First-principles data

Crystal; Space group; System; Theory; Remark; Energy of substitution [eV]
YBiO3; C2/c; germanium incorporated on the bismuth sublattice, substitution level 1/8; r²SCAN; -; 0.46
rocksalt GaTe; Fm-3m; germanium incorporated on the gallium sublattice, substitution level 1/27; LDA; doubtful: it includes the strain energy of another functional's geometry; 0.32
Zr3TiN4; I4/mmm; oxygen incorporated on the nitrogen sublattice (next to 1 Ti and 5 Zr), substitution level 1/16; HSE06; -; -1.44
In3GaPSb3; R3m; Si substituting for P, 1 in 4; mBEEF; doubtful: it includes the strain energy of another functional's geometry; 1.17